Simulation summary

Compound & Symmetry & Case & Functional & Remark & Result \\
\hline
LaCoPdP2 & P4/nmm & (110) surface, 8.2 Å film & HSE & - & workfunction 4.1 eV \\
ScIn2CrS6 & R3 & neutral Li interstitial, 40-atom cell, from the pure elements & BLYP & doubtful: it includes the strain energy of another functional's geometry & E_form -1.0 eV \\
ZrTiCoPd (110) & P4mm & 8.3 Å film & HISS & - & workfunction 3.8 eV \\
BaTlAs & P3m1 & - & HSE & - & calculated band gap E_g 1.4 eV \\
TiV2C & Cmcm & - & rMS-RPBEl & doubtful: it includes the strain energy of another functional's geometry & heat of formation -0.4 eV/atom \\
CuInHfSe₄ & Imma & neutral selenium monovacancy (next to 1 Cu, 1 Hf and 2 In), 28-atom cell & r²SCAN & - & mean outward relaxation of the nearest neighbours around the defect 0.059 Å; maximum change in position of a host atom 0.579 Å \\
Y₂RhPd & P4/mmm & - & r²SCAN+SOC & - & electronic density of states near the Fermi level (within about 0.4 eV) 0.537 states/eV per atom \\
Sr2CaAg2Al7 & C2/m & - & PBEsol+D3(BJ) & - & electronic density of states near the Fermi level (within about 0.4 eV) 0.413 states/eV per atom \\
GdVO4 & I41/amd & (100) surface, 3.6 Å film & HSE & - & magnetization M 1.2 Bohr magnetons per atom \\
ordered Mg₀.₅Hg₀.₅Te (110) & I-42d & 9.1 Å film & N12 & - & ionization potential (IP) 5.1 eV \\
TiSiNbGe₃ & C2 & neutral germanium monovacancy (next to 3 Ge, 3 Nb, 2 Si and 2 Ti), 36-atom cell & GGA-PBEsol & - & electronic density of states near the Fermi level (within about 0.4 eV) 0.366 states/eV per atom \\
ZrTiZnGa & I-4m2 & lithium substituting for gallium, 12.5% Li & rMS-RPBEl & - & electronic density of states near the Fermi level (within about 0.4 eV) 0.765 states/eV per atom \\